Simulation summary

| compound | symmetry | case | method | remark | result |
|---|---|---|---|---|---|
| Ta2PtSe6 | No. 12 | - | r²SCAN+rVV10 | - | geometric thickness of one layer (without vdW radii) 3.48 Å; bulk interlayer spacing 6.05 Å; shortest interlayer contact 3.48 Å |
| (20-1) beta-Ga2O3 surface | No. 12 | terminated by Ga over O | r2SCAN meta-GGA | - | occupied surface-state energy relative to the VBM 0.34 eV; isotropic surface stress f (tensile positive) -2.4 N/m |
| wurtzite GaN | P63mc | Si on Ga's site next to interstitial F | HSE06 hybrid DFT | - | M_tot (q = 0) 0 μ_B |
| 2H-AlN | - | point defect Ca_Al | HSE06 hybrid DFT | shallow levels aren't counted | highest thermodynamically stable charge state 1 e; min. stable charge state -1 e |
| Bi2AsS2 | No. 12 | point defect Cl_S, 4i Wyckoff site with reduced coordinates (0.47, 0, 0.76) | DD-RSH-CAM | - | charge-state transition level (+1/0) referenced to the VBM 0.55 eV; charge-state transition level (+1/0) under the CBM 0.00 eV |
| hexagonal BN | - | interstitial Al diffusion, triply positive | RPA+ on HSE06's orbitals | this method missed its lab check | E_m in the (0 0 1) plane 0.50 eV |
| ordered Mg0.75Zn0.25S | No. 215 | point defect Li_Zn, at the defect's most favorable μ limit | r²SCAN with HSE06 band edges | - | formation energy ΔE_f with the Fermi level at the center of the bandgap 0.15 eV |
| Ca3Si8P14 | No. 14 | point defect N_P, 4e position (0.42, 0.68, 0.72), grown under conditions most conducive to this defect | r²SCAN with HSE06 band edges | - | formation energy ΔE_f with the Fermi level at the center of the bandgap 1.67 eV |
| NaCl-type CaSe | - | point defect Na_Ca | r²SCAN+rVV10 with HSE06 band edges | further charges may be stable | number of unpaired electrons (q = 0) 1; number of unpaired electrons (q = -1) 0.00 |
| Gd3BiO4Br4 | No. 38 | - | r²SCAN+rVV10 | - | exfoliation energy 19.6 meV Å⁻²; E_exf 49 meV/atom; ΔV_vac across the monolayer 0.55 eV; geometric thickness of one layer (without vdW radii) 5.62 Å; monolayer strain on release from the crystal -0.5 % |
| (0001) Zr5AlPb3 surface | No. 193 | terminated by a half-occupied layer of Zr2Al over Zr3Pb3 | r2SCAN meta-GGA | - | surface energy 1.54 J m-2 |
| Ti3Sn7O20 | No. 65 | point defect F_O, 8o site at (0.2, 0, 0.3) | HSE06 hybrid DFT | further charges may be stable | charge-state transition level (+1/0) referenced to the VBM 3.24 eV; charge-state transition level (+1/0) under the CBM 0.46 eV |